[r²SCAN] Hf₃Sc₅ (Amm2, no. 38) (remark: the magnetic order is undecided): net moment = 0.2 μB per atom
[HSE06] AlGeS (R-3m): net moment = 0.0 μB per atom
[PBE0] CaMnO₅Si (C2/c, no. 15): net moment = 0.0 μB per atom
[r²SCAN] IrLiPd₃Zn₃ (Cmme, no. 67): net moment = 0.0 μB per atom